Compound & Theory & Remark & Reaction free energy at 300 °C with each gas at 1 bar [eV] \\
\hline
overall reaction Mo(C$_{6}$H$_{6}$)$_{2}$(g) + 6 CH$_{3}$CH$_{2}$OH(g) → Mo(s) + 6 CH$_{3}$CHO(g) + 6 C$_{2}$H$_{4}$(g) & r2SCAN+rVV10//rev-vdW-DF2 & this method missed its lab check, putting depositions too far uphill & -0.22 \\